Calculated properties

Compound; Space group; Case; Functional; Result
sodium indium tin fluoride NaInSnF6; No. 149; -; HISS; lowest ω_opt(Γ) (< 0 if imaginary) 47.99 cm⁻¹
Cd3Zn3S2Te4; No. 156; +3.38% shear strain between [1-100] and [0001]; r²SCAN; lowest ω_opt(Γ) (< 0 if imaginary) 19.74 cm⁻¹
intermetallic HfAuLi2; No. 216; on the lattice of HfAuZn2; GGA-PBEsol; lowest ω_opt(Γ) (< 0 if imaginary) 125.9 cm⁻¹
GST124; No. 160; +1% uniaxial strain along [11-20]; rVV10; lowest ω_opt(Γ) (< 0 if imaginary) 31.62 cm⁻¹
scandium indium zirconium oxide ScInZr2O4; No. 65; -; MACE-MPA-0 (machine-learned potential); lowest ω_opt(Γ) (< 0 if imaginary) -88.95 cm⁻¹
indium aluminum oxide InAlO3; No. 36; -; HSE06+D3(BJ); lowest ω_opt(Γ) (< 0 if imaginary) 81.66 cm⁻¹
Ga6N2P2SbAs; No. 1; -; r²SCAN; lowest ω_opt(Γ) (< 0 if imaginary) 74.97 cm⁻¹
magnesium lutetium oxide MgLu3O; No. 221; +3% biaxial strain in the (111) plane, other dimensions held; PET-OMAD-S (machine-learned potential); lowest ω_opt(Γ) (< 0 if imaginary) 87.28 cm⁻¹
intermetallic AuPd; No. 141; -; EAM (force field); lowest ω_opt(Γ) (< 0 if imaginary) 97.14 cm⁻¹
intermetallic Nb5Ag; No. 65; -; GGA-PBEsol; lowest ω_opt(Γ) (< 0 if imaginary) 97.74 cm⁻¹
InSnF5; Immm; +1.5% biaxial strain in the (001) plane; r²SCAN; "lowest ω_opt(Γ) (< 0 if imaginary) 15.50 cm⁻¹; mean electronic dielectric constant ε∞ 2.540; n∞ (orientational average) 1.594"
calcium copper germanide CaCu3Ge; No. 99; -; GGA-PBEsol; lowest ω_opt(Γ) (< 0 if imaginary) 43.48 cm⁻¹